Calculations on an O atom (neighbours Zn at 1.97 Å (which has 4 O), Ga at 1.99 Å (5 O), In at 2.13 Å (5 O), Zn at 2.16 Å (5 O)) in amorphous InGaZnO4 (defect-free, quenched sample 2, 1 eV broadening, energy scale calibrated to ZnO's measured peak) with r²SCAN with a full core hole (remark: not checked against measurements; a learned potential made the glass) yield a peak cross-section of the O K-edge absorption (1st of 4 peaks) of 0.82 Mb, a peak cross-section of the O K-edge absorption (2nd of 4 peaks) of 1.23 Mb, a peak cross-section of the O K-edge absorption (3rd of 4 peaks) of 0.73 Mb and a peak cross-section of the O K-edge absorption (4th of 4 peaks) of 0.67 Mb.